Relaxed structures from a DFT study of Cr on Zn's site in MgZnO2 (Pmc21)

They can include metastable forms and reference structures, such as a clean host or a free molecule. Learned potentials proposed many of the starting structures, and made any amorphous part.

A periodic cell (CrMg40O80Zn39, charge +1, atomic moments summing to 2.7 μB), relaxed in r2SCAN:
160
Lattice="13.0582 0 0 6.5291 5.614 -10.3053 6.5291 11.228 5.1527" pbc="T T T"
Mg 6.538 4.608 -7.735
Mg 9.782 4.606 -7.736
Mg 13.052 4.651 -7.732
Mg 16.325 4.653 -7.732
Zn 11.442 7.496 -7.731
Zn 14.687 7.479 -7.721
Zn 17.938 7.496 -7.728
Mg 9.821 10.335 -7.738
Mg 13.058 10.273 -7.731
Mg 16.318 10.273 -7.731
Mg 19.556 10.333 -7.738
Cr 8.162 7.524 -7.624
O 21.217 9.403 -7.187
O 6.617 6.52 -7.148
O 9.706 6.517 -7.149
O 13.037 6.527 -7.122
O 16.34 6.529 -7.121
O 11.407 9.364 -7.144
O 14.688 9.361 -7.141
O 17.969 9.364 -7.142
O 13.056 12.141 -7.125
O 16.316 12.141 -7.126
O 19.577 12.176 -7.119
O 22.855 12.178 -7.12
Zn 14.688 3.746 -5.16
Mg 13.057 12.186 -5.152
Mg 16.322 12.186 -5.152
Zn 14.687 14.958 -5.165
Zn 17.948 14.978 -5.158
Zn 21.215 14.981 -5.154
Zn 24.481 14.979 -5.157
Zn 4.881 3.732 -5.14
Zn 8.158 3.719 -5.139
Zn 11.435 3.732 -5.14
Mg 6.516 6.542 -5.125
Mg 9.805 6.54 -5.127
Mg 13.06 6.561 -5.145
Mg 16.317 6.563 -5.144
Zn 8.161 9.412 -5.121
Zn 11.43 9.36 -5.146
Zn 14.686 9.358 -5.148
Zn 17.944 9.36 -5.145
Mg 19.581 12.21 -5.148
Mg 22.856 12.211 -5.148
O 8.161 7.49 -4.659
O 6.526 4.682 -4.552
O 9.792 4.681 -4.552
O 11.42 7.469 -4.586
O 14.688 7.473 -4.57
O 17.958 7.47 -4.584
O 9.796 10.324 -4.565
O 19.582 10.322 -4.565
O 11.433 13.101 -4.556
O 14.689 13.086 -4.559
O 17.946 13.101 -4.556
O 21.218 13.1 -4.56
O 13.061 4.692 -4.539
O 16.315 4.693 -4.539
O 13.054 10.31 -4.549
O 16.32 10.31 -4.55
O 13.066 15.926 -4.541
O 16.309 15.927 -4.542
O 19.579 15.927 -4.547
O 22.852 15.928 -4.547
Zn 4.894 1.862 -2.562
Zn 8.164 1.859 -2.562
Zn 11.436 1.861 -2.564
Zn 14.694 1.866 -2.596
Mg 6.529 4.642 -2.576
Mg 9.793 4.642 -2.576
Mg 13.059 4.65 -2.568
Mg 16.319 4.651 -2.567
Zn 8.16 7.486 -2.61
Zn 11.426 7.484 -2.584
Zn 14.685 7.488 -2.578
Zn 17.948 7.484 -2.581
Mg 9.799 10.278 -2.581
Mg 13.058 10.269 -2.573
Mg 16.323 10.27 -2.573
Mg 19.583 10.277 -2.581
Zn 11.435 13.096 -2.566
Zn 14.694 13.068 -2.57
Zn 17.958 13.094 -2.566
Zn 21.226 13.102 -2.571
O 4.893 3.748 -1.982
O 8.161 3.745 -1.984
O 11.428 3.746 -1.982
O 14.689 3.734 -1.953
O 6.536 6.529 -2.009
O 9.783 6.529 -2.009
O 13.054 6.527 -1.983
O 16.319 6.528 -1.983
O 8.162 9.36 -2.021
O 11.423 9.361 -1.996
O 14.69 9.365 -1.987
O 17.958 9.362 -1.996
O 9.798 12.147 -1.978
O 13.057 12.138 -1.963
O 16.331 12.139 -1.964
O 19.593 12.145 -1.979
O 11.427 14.986 -1.978
O 14.689 14.953 -1.976
O 17.951 14.984 -1.977
O 21.219 14.989 -1.992
Mg 3.261 0.949 0.023
Mg 13.064 0.948 0.024
Mg 6.526 0.956 0.005
Mg 9.798 0.956 0.006
Zn 4.903 3.749 0.001
Zn 8.164 3.741 0.004
Zn 11.422 3.748 0
Zn 14.691 3.785 0.016
Mg 6.532 6.571 -0.022
Mg 9.791 6.571 -0.022
Mg 13.055 6.583 -0.012
Mg 16.325 6.585 -0.01
Zn 8.167 9.359 -0.015
Zn 11.427 9.361 0.001
Zn 14.696 9.361 0.006
Zn 17.963 9.361 0
Mg 9.795 12.183 -0.008
Mg 13.057 12.178 0.01
Mg 16.329 12.178 0.009
Mg 19.592 12.183 -0.009
O 4.882 1.861 0.604
O 8.162 1.857 0.598
O 11.442 1.861 0.606
O 3.268 4.704 0.605
O 6.53 4.698 0.599
O 9.796 4.699 0.599
O 13.056 4.703 0.605
O 8.161 7.475 0.57
O 11.42 7.474 0.578
O 14.69 7.473 0.587
O 17.962 7.475 0.579
O 9.792 10.314 0.598
O 13.058 10.305 0.606
O 16.331 10.306 0.605
O 19.598 10.314 0.598
O 11.422 13.082 0.602
O 14.693 13.074 0.601
O 17.965 13.081 0.601
O 21.222 13.092 0.581
O 1.633 1.88 0.779
Zn 4.912 7.499 2.571
Zn 8.155 7.478 2.562
Zn 11.404 7.496 2.569
Zn 14.686 7.503 2.577
Mg 6.537 10.278 2.573
Mg 9.785 10.278 2.573
Mg 13.053 10.273 2.578
Mg 16.327 10.274 2.577
O 8.161 9.36 3.158
O 11.415 9.375 3.162
O 14.69 9.38 3.165
O 17.964 9.377 3.163
O 13.054 12.144 3.189
O 16.332 12.145 3.189
O 9.776 12.151 3.213
O 19.61 12.151 3.214

A periodic cell (CrMg16O32Zn15, charge +2, atomic moments summing to 1.8 μB), relaxed in r2SCAN with forces of up to 0.19 eV/Å left:
64
Lattice="-6.5291 5.614 5.1527 -6.5291 5.614 -5.1527 -6.5291 -5.614 5.1527" pbc="T T T"
Mg -9.782 4.646 -2.566
Mg -6.515 4.573 -2.626
O -8.148 3.744 -1.995
O -4.891 3.742 -1.976
O -9.778 6.515 -1.967
Mg -6.514 0.937 -0.014
Mg -3.265 0.939 -0.013
Zn -8.14 3.733 -0.009
Zn -4.888 3.724 0.017
Mg -13.046 6.563 0.005
Mg -9.793 6.561 0.007
Zn -11.415 9.321 -0.025
Mg -13.055 0.938 0.096
Mg -9.787 0.939 0.093
Zn -11.419 3.743 0.076
O -8.143 1.85 0.575
O -4.89 1.841 0.587
O -13.06 4.677 0.581
O -9.778 4.675 0.58
O -6.519 4.697 0.609
O -11.419 7.459 0.596
O -13.046 10.28 0.583
O -11.421 1.845 0.887
Mg -9.796 -1.04 2.527
Zn -14.791 1.912 2.524
Zn -8.054 1.909 2.524
Mg -13.093 4.663 2.533
Mg -9.749 4.659 2.533
Mg -6.527 -0.968 2.588
Zn -4.893 1.856 2.569
Mg -16.323 4.655 2.593
Mg -6.518 4.655 2.591
Zn -14.68 7.473 2.585
Zn -11.42 7.469 2.578
Cr -11.418 1.837 2.874
O -12.976 0.943 3.046
O -9.861 0.943 3.049
O -11.421 3.63 3.033
O -8.162 -1.869 3.157
O -4.89 -1.886 3.192
O -6.533 0.901 3.184
O -14.677 3.738 3.166
O -8.162 3.737 3.164
O -4.891 3.735 3.15
O -16.337 6.538 3.228
O -13.051 6.503 3.168
O -9.791 6.499 3.17
O -11.42 1.852 4.991
Zn -8.171 -1.875 5.141
Mg -13.108 0.906 5.114
Mg -9.732 0.909 5.12
Zn -14.679 3.729 5.156
Zn -8.154 3.731 5.153
Zn -11.415 3.785 5.199
O -8.166 -3.759 5.729
O -14.672 1.844 5.74
O -8.166 1.845 5.742
O -16.316 4.667 5.735
O -9.789 -0.914 5.764
O -13.036 4.672 5.757
O -9.796 4.672 5.755
Zn -14.697 1.86 7.735
Zn -11.425 1.861 8.017
O -13.041 0.924 8.381

A periodic cell (CrMg16O32Zn15, charge +3, net moment 1 μB), relaxed in HSE06 with forces of up to 0.15 eV/Å left:
64
Lattice="-6.5291 5.614 5.1527 -6.5291 5.614 -5.1527 -6.5291 -5.614 5.1527" pbc="T T T"
Mg -6.508 4.573 -2.604
O -4.898 3.741 -1.965
O -8.15 3.769 -1.995
O -9.781 6.512 -1.952
Zn -11.428 3.939 -0.085
Mg -9.724 0.922 -0.021
Mg -6.511 0.968 -0.019
Mg -3.285 0.968 -0.018
Zn -4.898 3.735 0.024
Zn -8.151 3.76 -0.022
Mg -13.062 6.58 0.024
Mg -9.792 6.58 0.024
Zn -11.427 9.346 -0.019
O -8.16 1.87 0.596
O -4.898 1.861 0.614
O -13.056 4.678 0.614
O -9.799 4.678 0.614
O -6.535 4.71 0.592
O -11.427 7.479 0.588
O -13.049 10.324 0.61
O -11.427 1.828 0.862
Mg -9.818 -1.041 2.549
Zn -14.898 1.98 2.509
Zn -7.955 1.981 2.509
Mg -6.553 -0.952 2.557
Mg -3.243 -0.951 2.557
Cr -11.427 1.85 2.575
Zn -4.898 1.861 2.59
Mg -13.131 4.687 2.562
Mg -9.724 4.687 2.562
Mg -6.506 4.68 2.576
Zn -14.681 7.494 2.577
Zn -11.427 7.479 2.565
O -11.428 3.493 3.02
O -4.898 -1.858 3.144
O -12.797 1.012 3.126
O -10.059 1.012 3.126
O -8.175 -1.846 3.157
O -6.544 0.898 3.2
O -4.898 3.742 3.158
O -14.706 3.76 3.174
O -8.149 3.76 3.173
O -13.054 6.521 3.168
O -9.801 6.521 3.169
O -16.332 6.558 3.187
Mg -6.601 -4.692 5.131
Zn -8.175 -1.854 5.131
Zn -14.712 3.746 5.164
Zn -8.142 3.746 5.164
Mg -13.061 0.965 5.253
Mg -9.794 0.965 5.253
Zn -11.427 3.765 5.355
O -8.165 -3.744 5.748
O -9.791 -0.904 5.745
O -14.686 1.87 5.736
O -11.427 1.88 5.727
O -8.169 1.87 5.736
O -13.06 4.698 5.719
O -9.795 4.697 5.719
O -16.335 4.71 5.762
Mg -9.82 -0.934 7.729
Zn -14.703 1.88 7.73
Zn -11.427 1.869 7.737
O -13.051 0.944 8.339

A periodic cell (CrMg16O32Zn15, charge +2, net moment 2 μB), relaxed in HSE06:
64
Lattice="-6.5291 5.614 5.1527 -6.5291 5.614 -5.1527 -6.5291 -5.614 5.1527" pbc="T T T"
Mg -6.517 4.611 -2.592
O -8.154 3.764 -1.994
O -4.898 3.752 -1.976
O -9.775 6.517 -1.968
Mg -9.762 0.933 -0.015
Mg -6.523 0.962 -0.004
Mg -3.274 0.962 -0.004
Zn -8.159 3.748 -0.012
Zn -4.899 3.734 0.014
Zn -11.428 3.829 -0.033
Mg -13.058 6.568 0.011
Mg -9.797 6.568 0.011
Zn -11.428 9.346 -0.013
O -8.171 1.862 0.592
O -4.899 1.86 0.604
O -13.055 4.678 0.611
O -9.8 4.678 0.611
O -6.536 4.703 0.588
O -11.428 7.474 0.587
O -13.053 10.318 0.608
O -11.428 1.849 0.797
Zn -14.786 1.922 2.541
Zn -8.069 1.922 2.542
Mg -9.809 -1.003 2.56
Mg -6.537 -0.962 2.564
Mg -3.259 -0.962 2.564
Cr -11.428 1.861 2.591
Zn -4.899 1.861 2.586
Mg -13.101 4.677 2.568
Mg -9.754 4.677 2.568
Mg -6.52 4.664 2.573
Zn -14.682 7.487 2.576
Zn -11.427 7.484 2.569
O -12.895 1.009 3.123
O -9.96 1.009 3.123
O -11.427 3.571 3.092
O -8.172 -1.85 3.159
O -4.898 -1.877 3.168
O -6.551 0.903 3.184
O -4.898 3.744 3.159
O -14.695 3.751 3.169
O -8.161 3.751 3.169
O -16.334 6.547 3.181
O -13.052 6.522 3.176
O -9.803 6.523 3.176
Mg -6.564 -4.681 5.138
Zn -8.167 -1.866 5.141
Mg -13.065 0.956 5.208
Mg -9.79 0.956 5.208
Zn -14.706 3.744 5.16
Zn -8.149 3.744 5.16
Zn -11.428 3.755 5.246
O -8.155 -3.752 5.745
O -9.79 -0.911 5.741
O -14.689 1.861 5.734
O -11.428 1.867 5.708
O -8.166 1.861 5.733
O -13.054 4.689 5.73
O -9.801 4.689 5.729
O -16.332 4.704 5.761
Mg -9.807 -0.95 7.725
Zn -14.701 1.873 7.729
Zn -11.427 1.863 7.714
O -13.05 0.933 8.333

A periodic cell (CrMg16O32Zn15, charge +1, net moment 3 μB), relaxed in HSE06 with forces of up to 0.17 eV/Å left:
64
Lattice="-6.5291 5.614 5.1527 -6.5291 5.614 -5.1527 -6.5291 -5.614 5.1527" pbc="T T T"
Mg -6.519 4.618 -2.598
O -4.899 3.742 -1.979
O -8.159 3.761 -1.99
O -9.774 6.528 -1.979
Mg -13.051 0.954 0.003
Mg -9.803 0.953 0.001
Mg -6.538 0.97 0.005
Mg -3.258 0.97 0.004
Zn -8.162 3.738 -0.004
Zn -4.898 3.727 0.009
Zn -11.427 3.781 -0.01
Mg -9.796 6.579 -0.004
Zn -11.428 9.342 -0.005
O -4.898 1.849 0.6
O -8.186 1.857 0.599
O -13.061 4.697 0.589
O -9.794 4.699 0.592
O -6.533 4.686 0.606
O -11.427 7.468 0.596
O -13.056 10.313 0.59
O -11.426 1.885 0.76
Mg -9.806 -0.999 2.555
Mg -6.534 -0.959 2.573
Mg -3.263 -0.959 2.575
Zn -14.701 1.877 2.57
Cr -11.426 1.893 2.644
Zn -8.153 1.876 2.57
Zn -4.899 1.861 2.581
Mg -16.328 4.647 2.586
Mg -6.529 4.647 2.584
Mg -13.087 4.703 2.555
Mg -9.77 4.702 2.557
Zn -14.704 7.492 2.578
Zn -11.428 7.477 2.583
O -11.43 3.764 3.104
O -8.166 -1.855 3.162
O -4.899 -1.877 3.164
O -12.958 0.91 3.155
O -9.894 0.906 3.153
O -6.552 0.913 3.175
O -14.675 3.746 3.163
O -8.181 3.745 3.163
O -4.899 3.74 3.166
O -16.346 6.536 3.178
O -13.074 6.546 3.183
O -9.782 6.546 3.182
Zn -8.165 -1.876 5.148
Mg -13.073 0.931 5.177
Mg -9.781 0.93 5.175
Mg -6.53 0.965 5.15
Zn -14.693 3.743 5.154
Zn -8.164 3.744 5.155
Zn -11.428 3.79 5.166
O -14.685 1.858 5.735
O -11.427 1.874 5.654
O -8.171 1.858 5.735
O -16.329 4.699 5.743
O -13.059 4.701 5.746
O -9.797 4.702 5.747
O -8.14 -3.757 5.752
O -9.794 -0.927 5.76
Zn -14.68 1.876 7.731
Zn -11.428 1.87 7.683
O -13.037 0.921 8.333

A periodic cell (CrMg16O32Zn15, net moment 4 μB), relaxed in HSE06 with forces of up to 0.16 eV/Å left:
64
Lattice="-6.5291 5.614 5.1527 -6.5291 5.614 -5.1527 -6.5291 -5.614 5.1527" pbc="T T T"
Mg -6.533 4.629 -2.59
O -8.169 3.75 -1.989
O -4.899 3.744 -1.989
O -9.791 6.537 -1.985
Mg -13.048 0.96 -0.006
Mg -9.807 0.961 -0.006
Mg -6.536 0.962 -0.002
Mg -3.261 0.962 -0.003
Zn -8.167 3.739 -0.002
Zn -4.898 3.735 0
Zn -11.427 3.753 -0.006
Mg -9.793 6.583 -0.013
Zn -11.427 9.356 -0.001
O -11.428 1.884 0.532
O -8.172 1.857 0.593
O -4.898 1.853 0.586
O -13.068 4.713 0.585
O -9.788 4.715 0.587
O -6.53 4.678 0.614
O -11.427 7.474 0.588
O -13.062 10.307 0.589
Mg -9.793 -0.984 2.564
Mg -6.532 -0.951 2.575
Mg -3.264 -0.952 2.577
Zn -14.684 1.86 2.575
Zn -8.171 1.86 2.575
Zn -4.899 1.867 2.569
Mg -16.321 4.641 2.587
Mg -6.534 4.642 2.585
Mg -13.073 4.7 2.554
Mg -9.783 4.7 2.555
Zn -14.706 7.488 2.577
Zn -11.428 7.478 2.578
Cr -11.428 1.883 2.707
O -8.156 -1.864 3.163
O -4.899 -1.851 3.151
O -13.071 0.863 3.202
O -9.783 0.863 3.203
O -6.535 0.923 3.169
O -14.672 3.745 3.159
O -8.181 3.745 3.159
O -4.899 3.743 3.167
O -11.428 3.853 3.158
O -16.325 6.519 3.167
O -13.072 6.553 3.178
O -9.783 6.553 3.177
Mg -6.533 0.969 5.141
Zn -14.686 3.745 5.149
Zn -8.17 3.745 5.149
Zn -8.16 -1.875 5.151
Mg -13.066 0.935 5.179
Mg -9.789 0.936 5.179
Zn -11.427 3.762 5.16
O -8.155 -3.757 5.745
O -14.689 1.864 5.739
O -11.428 1.865 5.742
O -8.166 1.864 5.74
O -16.322 4.693 5.744
O -9.796 -0.935 5.768
O -13.063 4.703 5.753
O -9.792 4.704 5.755
Zn -14.678 1.874 7.729
Zn -11.428 1.874 7.739
O -13.059 0.905 8.32

A periodic cell (CrMg16O32Zn15, charge +4), relaxed in HSE06 with forces of up to 0.13 eV/Å left:
64
Lattice="-6.5291 5.614 5.1527 -6.5291 5.614 -5.1527 -6.5291 -5.614 5.1527" pbc="T T T"
Mg -6.515 4.5 -2.618
O -4.898 3.735 -1.958
O -8.162 3.759 -1.991
O -9.789 6.502 -1.945
Mg -9.667 0.879 -0.064
Zn -11.428 4.028 -0.134
Mg -6.502 0.968 -0.021
Mg -3.295 0.967 -0.021
Zn -4.898 3.724 0.028
Zn -8.156 3.757 -0.025
Mg -13.063 6.586 0.026
Mg -9.792 6.587 0.026
Zn -11.428 9.336 -0.024
O -8.159 1.866 0.593
O -4.898 1.858 0.622
O -13.052 4.675 0.618
O -9.803 4.675 0.617
O -6.537 4.697 0.589
O -11.428 7.478 0.594
O -13.05 10.317 0.614
O -11.428 1.775 0.909
Mg -9.81 -1.114 2.535
Mg -6.563 -0.948 2.546
Mg -3.234 -0.948 2.547
Zn -14.973 2.007 2.485
Zn -7.885 2.006 2.486
Cr -11.426 1.828 2.553
Zn -4.899 1.85 2.594
Mg -13.17 4.708 2.553
Mg -9.686 4.708 2.552
Mg -6.495 4.665 2.57
Zn -14.676 7.494 2.578
Zn -11.427 7.466 2.565
O -11.428 3.412 3.013
O -4.899 -1.853 3.12
O -12.759 1.056 3.098
O -10.092 1.057 3.098
O -8.164 -1.856 3.161
O -6.538 0.888 3.207
O -4.898 3.73 3.161
O -14.714 3.756 3.174
O -8.142 3.756 3.173
O -16.332 6.548 3.16
O -13.054 6.523 3.171
O -9.801 6.522 3.171
Mg -6.66 -4.735 5.089
Zn -8.17 -1.857 5.127
Zn -14.709 3.736 5.161
Zn -8.147 3.736 5.161
Mg -13.068 0.958 5.337
Mg -9.787 0.958 5.339
Zn -11.428 3.769 5.428
O -8.167 -3.748 5.746
O -9.788 -0.917 5.741
O -14.692 1.871 5.741
O -11.428 1.877 5.726
O -8.163 1.872 5.741
O -13.065 4.697 5.71
O -9.79 4.697 5.71
O -16.334 4.704 5.766
Mg -9.832 -0.949 7.723
Zn -14.708 1.879 7.731
Zn -11.428 1.87 7.75
O -13.052 0.933 8.313

A periodic cell (CrMg16O32Zn15, charge -1, net moment 5 μB), relaxed in HSE06 with forces of up to 0.18 eV/Å left:
64
Lattice="-6.5291 5.614 5.1527 -6.5291 5.614 -5.1527 -6.5291 -5.614 5.1527" pbc="T T T"
Mg -6.535 4.585 -2.604
Mg -9.788 4.656 -2.568
O -8.171 3.724 -1.992
O -4.89 3.735 -1.991
O -9.799 6.531 -1.983
Mg -9.832 0.971 0.034
Mg -6.54 0.965 0.002
Mg -3.263 0.957 -0.005
Zn -8.158 3.73 -0.007
Zn -4.889 3.742 -0.002
Zn -11.427 3.753 -0.005
Mg -9.798 6.582 -0.017
Zn -11.411 9.357 0
O -11.474 1.885 0.619
O -8.177 1.855 0.591
O -4.897 1.856 0.579
O -13.059 4.715 0.592
O -9.78 4.711 0.574
O -6.528 4.668 0.622
O -11.427 7.474 0.588
O -13.056 10.3 0.582
Mg -9.736 4.697 2.542
Mg -9.794 -0.949 2.583
Mg -6.527 -0.945 2.574
Zn -14.691 1.858 2.567
Zn -8.186 1.858 2.585
Zn -4.899 1.865 2.566
Mg -6.51 4.642 2.589
Mg -16.308 4.652 2.589
Mg -13.048 4.695 2.561
Zn -14.715 7.46 2.583
Zn -11.414 7.467 2.578
Cr -11.595 1.958 2.675
O -11.366 3.872 3.147
O -8.153 -1.854 3.161
O -4.899 -1.86 3.154
O -13.123 0.795 3.19
O -9.771 0.897 3.204
O -6.526 0.923 3.175
O -14.662 3.747 3.161
O -4.878 3.742 3.166
O -8.147 3.751 3.159
O -16.343 6.52 3.2
O -13.064 6.549 3.184
O -9.769 6.547 3.177
Mg -6.538 -4.665 5.139
Mg -9.791 0.946 5.149
Mg -6.534 0.969 5.144
Zn -8.171 3.739 5.144
Zn -11.411 3.773 5.149
Zn -8.158 -1.864 5.15
Mg -13.082 0.912 5.169
Zn -14.682 3.752 5.155
O -8.161 -3.751 5.733
O -14.693 1.862 5.733
O -11.444 1.864 5.694
O -8.167 1.862 5.747
O -9.792 -0.921 5.771
O -16.318 4.702 5.76
O -13.051 4.709 5.753
O -9.782 4.708 5.768
Zn -14.677 1.885 7.725
Zn -11.428 1.872 7.711
O -13.055 0.908 8.317

A periodic cell (CrMg16O32Zn15, charge +4), relaxed in DD-RSH-CAM with forces of up to 0.27 eV/Å left:
64
Lattice="-6.5291 5.614 5.1527 -6.5291 5.614 -5.1527 -6.5291 -5.614 5.1527" pbc="T T T"
Mg -6.51 4.491 -2.633
Mg -9.754 4.684 -2.598
O -4.898 3.726 -1.973
O -8.155 3.766 -1.998
O -9.786 6.518 -1.949
Mg -9.652 0.861 -0.055
Zn -11.428 4.057 -0.136
Mg -6.495 0.953 -0.028
Mg -3.302 0.953 -0.028
Zn -4.899 3.722 0.023
Zn -8.146 3.76 -0.033
Mg -13.073 6.595 0.016
Mg -9.782 6.595 0.015
Zn -11.428 9.332 -0.03
O -8.148 1.862 0.578
O -4.899 1.85 0.611
O -13.064 4.69 0.602
O -9.792 4.69 0.602
O -6.531 4.697 0.602
O -11.428 7.466 0.587
O -13.057 10.303 0.608
O -11.427 1.756 0.94
Mg -9.816 -1.123 2.52
Zn -14.97 2.017 2.471
Zn -7.887 2.016 2.471
Mg -13.188 4.716 2.526
Mg -9.667 4.716 2.526
Mg -6.572 -0.93 2.555
Cr -11.428 1.828 2.558
Zn -4.899 1.848 2.589
Mg -6.489 4.673 2.577
Zn -11.427 7.449 2.561
Zn -14.679 7.496 2.587
O -11.427 3.387 2.994
O -4.898 -1.829 3.115
O -12.738 1.067 3.095
O -10.115 1.069 3.094
O -8.171 -1.848 3.154
O -6.541 0.904 3.204
O -4.899 3.733 3.155
O -14.719 3.768 3.165
O -8.136 3.768 3.165
O -16.33 6.545 3.177
O -13.057 6.513 3.169
O -9.797 6.513 3.169
Mg -6.674 -4.753 5.098
Zn -8.18 -1.854 5.12
Zn -14.693 3.728 5.157
Zn -8.162 3.728 5.157
Mg -13.056 0.952 5.357
Mg -9.799 0.952 5.357
Zn -11.428 3.759 5.466
O -8.178 -3.752 5.73
O -14.681 1.864 5.747
O -8.174 1.864 5.747
O -13.066 4.698 5.727
O -9.789 4.698 5.727
O -9.795 -0.917 5.755
O -11.428 1.869 5.774
O -16.328 4.689 5.761
Mg -9.838 -0.942 7.729
Zn -14.705 1.882 7.74
Zn -11.428 1.88 7.79
O -13.054 0.931 8.33

A periodic cell (CrMg16O32Zn15, charge +3, net moment 1 μB), relaxed in DD-RSH-CAM with forces of up to 0.24 eV/Å left:
64
Lattice="-6.5291 5.614 5.1527 -6.5291 5.614 -5.1527 -6.5291 -5.614 5.1527" pbc="T T T"
Mg -6.501 4.568 -2.61
Mg -9.769 4.674 -2.589
O -4.898 3.736 -1.973
O -8.145 3.777 -2.002
O -9.781 6.521 -1.954
Zn -11.428 3.948 -0.078
Mg -9.708 0.904 -0.016
Mg -6.507 0.956 -0.021
Mg -3.289 0.956 -0.02
Zn -4.898 3.735 0.022
Zn -8.146 3.763 -0.024
Mg -13.066 6.582 0.017
Mg -9.789 6.582 0.017
Zn -11.427 9.345 -0.021
O -8.153 1.867 0.587
O -4.898 1.856 0.604
O -13.062 4.687 0.609
O -9.793 4.686 0.609
O -6.532 4.714 0.599
O -11.428 7.472 0.581
O -13.054 10.315 0.613
O -11.427 1.813 0.878
Mg -9.825 -1.046 2.543
Zn -14.899 1.989 2.502
Zn -7.955 1.989 2.501
Mg -13.146 4.694 2.546
Mg -9.709 4.694 2.546
Mg -6.556 -0.94 2.563
Cr -11.427 1.845 2.572
Zn -4.898 1.865 2.585
Mg -6.502 4.689 2.578
Zn -14.683 7.495 2.579
Zn -11.427 7.468 2.563
O -11.428 3.476 3.007
O -4.898 -1.844 3.147
O -12.782 1.019 3.127
O -10.074 1.018 3.127
O -8.181 -1.837 3.151
O -6.544 0.907 3.198
O -4.898 3.75 3.154
O -14.711 3.769 3.167
O -8.144 3.77 3.166
O -13.056 6.514 3.171
O -9.798 6.514 3.171
O -16.333 6.558 3.2
Mg -6.618 -4.71 5.136
Zn -8.18 -1.851 5.129
Zn -14.703 3.742 5.162
Zn -8.152 3.742 5.162
Mg -13.052 0.962 5.265
Mg -9.803 0.961 5.265
Zn -11.428 3.759 5.371
O -8.172 -3.747 5.739
O -14.68 1.862 5.733
O -11.427 1.874 5.744
O -8.175 1.862 5.733
O -13.059 4.697 5.732
O -9.796 4.697 5.732
O -9.794 -0.9 5.751
O -16.329 4.702 5.765
Mg -9.824 -0.925 7.73
Zn -14.7 1.881 7.732
Zn -11.427 1.876 7.752
O -13.05 0.945 8.353

A periodic cell (CrMg16O32Zn15, charge +2, net moment 2 μB), relaxed in DD-RSH-CAM:
64
Lattice="-6.5291 5.614 5.1527 -6.5291 5.614 -5.1527 -6.5291 -5.614 5.1527" pbc="T T T"
Mg -6.512 4.611 -2.596
O -8.15 3.772 -1.998
O -4.898 3.752 -1.982
O -9.774 6.52 -1.967
Mg -9.753 0.921 -0.012
Mg -6.521 0.953 -0.005
Mg -3.276 0.953 -0.005
Zn -8.155 3.749 -0.011
Zn -4.899 3.735 0.014
Zn -11.428 3.833 -0.029
Mg -13.06 6.565 0.008
Mg -9.795 6.566 0.008
Zn -11.428 9.345 -0.013
O -8.168 1.857 0.587
O -4.899 1.855 0.597
O -13.057 4.681 0.61
O -9.798 4.681 0.61
O -6.534 4.708 0.592
O -11.428 7.467 0.582
O -13.055 10.315 0.611
O -11.427 1.841 0.806
Zn -14.785 1.927 2.54
Zn -8.071 1.927 2.54
Mg -9.814 -1.003 2.556
Mg -6.539 -0.953 2.566
Mg -3.258 -0.953 2.566
Cr -11.428 1.862 2.586
Zn -4.899 1.864 2.583
Mg -13.109 4.68 2.56
Mg -9.746 4.681 2.56
Mg -6.517 4.673 2.572
Zn -14.683 7.488 2.577
Zn -11.428 7.478 2.569
O -12.883 1.014 3.122
O -9.972 1.014 3.122
O -11.428 3.562 3.085
O -4.899 -1.866 3.167
O -8.176 -1.842 3.154
O -6.551 0.907 3.186
O -14.698 3.758 3.164
O -8.157 3.759 3.164
O -4.898 3.751 3.156
O -16.334 6.548 3.19
O -13.054 6.516 3.179
O -9.801 6.516 3.179
Mg -6.573 -4.693 5.141
Zn -8.171 -1.865 5.141
Mg -13.058 0.953 5.211
Mg -9.797 0.953 5.211
Zn -14.701 3.741 5.159
Zn -8.154 3.741 5.159
Zn -11.428 3.75 5.252
O -8.158 -3.757 5.74
O -9.792 -0.906 5.745
O -14.684 1.853 5.73
O -11.428 1.862 5.717
O -8.171 1.853 5.729
O -13.053 4.689 5.737
O -9.802 4.689 5.737
O -16.329 4.701 5.764
Mg -9.809 -0.941 7.725
Zn -14.7 1.874 7.73
Zn -11.427 1.868 7.723
O -13.05 0.934 8.343

A periodic cell (CrMg16O32Zn15, charge +1, net moment 3 μB), relaxed in DD-RSH-CAM:
64
Lattice="-6.5291 5.614 5.1527 -6.5291 5.614 -5.1527 -6.5291 -5.614 5.1527" pbc="T T T"
Mg -6.521 4.626 -2.594
Mg -9.793 4.665 -2.574
O -4.898 3.747 -1.988
O -8.161 3.763 -1.994
O -9.778 6.531 -1.971
Mg -9.791 0.936 0.001
Mg -6.535 0.956 0.002
Mg -3.262 0.957 0.003
Zn -8.161 3.742 -0.003
Zn -4.899 3.735 0.006
Zn -11.428 3.774 0.001
Mg -9.795 6.568 -0.001
Zn -11.428 9.343 -0.009
O -8.179 1.854 0.59
O -4.899 1.851 0.589
O -13.061 4.694 0.599
O -9.795 4.694 0.599
O -6.533 4.692 0.608
O -11.428 7.464 0.586
O -13.057 10.306 0.598
O -11.427 1.857 0.754
Mg -9.804 -0.99 2.558
Mg -6.533 -0.95 2.58
Zn -14.712 1.88 2.565
Cr -11.426 1.893 2.643
Zn -8.143 1.88 2.565
Zn -4.898 1.862 2.576
Mg -16.329 4.661 2.583
Mg -13.089 4.706 2.56
Mg -9.769 4.706 2.561
Mg -6.527 4.661 2.583
Zn -14.7 7.49 2.575
Zn -11.428 7.478 2.578
O -12.962 0.919 3.146
O -9.89 0.915 3.145
O -11.43 3.772 3.116
O -8.165 -1.852 3.159
O -4.898 -1.873 3.169
O -6.547 0.916 3.182
O -4.899 3.747 3.158
O -14.682 3.752 3.158
O -8.175 3.751 3.158
O -16.344 6.542 3.184
O -13.07 6.546 3.185
O -9.786 6.545 3.186
Zn -8.165 -1.872 5.149
Mg -6.534 -4.677 5.154
Mg -13.068 0.928 5.169
Mg -9.786 0.927 5.169
Mg -6.531 0.953 5.152
Zn -14.689 3.743 5.153
Zn -8.166 3.743 5.153
Zn -11.428 3.789 5.179
O -8.147 -3.76 5.743
O -14.682 1.851 5.728
O -11.427 1.869 5.659
O -8.172 1.852 5.728
O -9.794 -0.923 5.761
O -16.327 4.691 5.75
O -13.06 4.699 5.758
O -9.796 4.699 5.758
Zn -14.684 1.875 7.728
Zn -11.427 1.871 7.688
O -13.04 0.927 8.337
